With HSE06 hybrid DFT, we obtain for Pd-site Cd (Cd_Pd) (site 1 of 3) in Sr2Pd4InAs3 (space group C222, orthorhombic) (1/12 substitution) an energy of substitution of 0.66 eV. Calculations on Ga4As3Bi (space group P-43m) with PBEsol+D3 yield an average volume per atom of 24.6 Å3/atom.